We ran PBEsol+DMFT at 600 K with a fixed double counting on L12 Ni3Pt (space group Pm-3m) (double counting: fixed, kelvin: 600) and found that its magnetic ions' share of the states at the poorer edge of the gap by DMFT, taken as 0 if there is no gap or a wide band sets it is 0.0 %. We ran r2SCAN+rVV10 on K2Hg2PtCl8 (space group C2/m) and found that its formation energy is -1.27 eV/atom. We ran r2SCAN meta-GGA on chromium diphosphide (space group C2/m) and found that its density is 5.04 g/cm³, its energy above competing phases is 79 meV/atom, its cohesive energy is 3.77 eV/atom and its states at Fermi level is 0.20 per eV per atom. We ran r2SCAN+U on barium hexafluorotitanate (space group R-3m) and found that its magnetic moment is 0.00 μB/atom. When RbCrO2 (space group P63/mmc) is calculated with r2SCAN+rVV10, the formation energy is -2.10 eV/atom. We ran r2SCAN+rVV10 on Tl2MoSe4 (space group Pnma) and found that its volume is 30.0 Å³/atom. When CrIBr2 (space group P-1) is calculated with r2SCAN+rVV10, the volume is 29.3 Å³/atom. When Cs8Te3 (space group Pm-3m) is calculated with DFT (PBE), the density is 3.17 g/cm³ and the cohesive energy is 1.99 eV/atom. We ran DFT (PBE) on Li2TiO3 (space group Cc) and found that its calculated least direct gap is 4.24 eV. We ran r2SCAN meta-GGA on Na3AgCoO4 (space group P1) and found that its largest atomic moment is 2.91 μB, its magnetisation is 0.00 T and its lead of parallel spins over the best other order is -7 meV per magnetic atom. When MnIrAs (space group Pnma) is calculated with r2SCAN meta-GGA, the lead of parallel spins over the best other order is 48 meV per magnetic atom. When MnF3 (space group P312) is calculated with r2SCAN+U, the largest atomic moment is 4.10 μB, the magnetisation is 0.98 T and the lead of parallel spins over the best other order is 31 meV per magnetic atom. Experiment gives MnF3 (monoclinic, C2/c) an ordered moment of 4 μB (for Mn, neutron diffraction).